stannite Cu2ZnGeS4 by HSE06 -> formation energy -0.6 eV per atom
scandium gold oxide (ScAuO2) (R-3m) by HSE06 -> formation energy -2.4 eV per atom
CdHgZn2Se4 (Cm) by HSE06 -> formation energy -0.7 eV per atom
ordered Hf0.5Ti0.5Si (Pmn21) by r2SCAN -> formation energy -0.8 eV per atom
GaAlBNAs2 (Cm) by HSE06 -> formation energy -0.2 eV per atom
WIn2SbO8 (Cmmm) by TPSS (remark: doubtful: it includes the strain energy of another functional's geometry) -> formation energy -1.7 eV per atom
Li-Pd-Au compound LiPd2Au9 (P-3m1) by HSE06 -> formation energy -0.2 eV per atom
AgIr2Cu (P4/mmm) by LDA -> formation energy 0.4 eV per atom
Mg2Zn3S4Se (Imm2) by r²SCAN+rVV10 -> formation energy -1.2 eV per atom
InAl3Sb2As2 (Cm) by SCAN+rVV10 -> formation energy -0.3 eV per atom
molybdenum cobalt phosphide (Mo4CoP) (I422) by PBEsol -> formation energy -0.3 eV per atom
IrSiTe (P21/c) by PBEsol -> formation energy -0.5 eV per atom